{"compound": "(2×1)-reconstructed Si₀.₅Ge₀.₅(100) surface with one H bonded to each dimer atom and 1.6 HCl per nm² added afterward", "system": "recoil ejection of Cl from the surface, 1.22 nm² slab at 0 K, outermost Cl with 1 bond to substrate Si, launched at 4.934 eV along the outward normal, single run", "method": "r²SCAN molecular dynamics", "restoring force on the chlorine atom at t = 10.24 fs [eV/Å]": 2.53, "restoring force on the chlorine atom at t = 22.65 fs [eV/Å]": 2.24, "restoring force on the chlorine atom at t = 38.05 fs [eV/Å]": 1.73, "restoring force on the chlorine atom at t = 55.65 fs [eV/Å]": 1.01, "restoring force on the chlorine atom at t = 77.65 fs [eV/Å]": 0.40}